Simulation summary

dehydrated amorphous SiO2 with strained, exposed Si sites and 1.4 free OH/nm², I atom (in HfI4; bonded to Hf; one of 3 alike) of reacted HfI4 (inserted into a surface Si-O bond), coverage 0.69 per nm²; r²SCAN+rVV10 (remark: one small patch, and a learned potential made the glass; the surface is metastable, as it has a lower form; other products may be lower); length of the I–Hf bond 2.71 Å; vertical position with respect to the top non-H surface atom prior to adsorption 2.4 Å
Mo(110) with half a monolayer of O adsorbed at three-fold hollows in a (2×1) pattern, I atom (bonded to Hf, and to Mo of the surface) of intact adsorbed HfI4, coverage 0.89 per nm²; r²SCAN+rVV10; length of the I–Hf bond 2.89 Å; I–Mo(surf) bond length 2.88 Å; vertical position with respect to the top non-H surface atom prior to adsorption 1.7 Å